DFT-PBEsol run on B2 MnRh finished: net moment = 2.02 μB per atom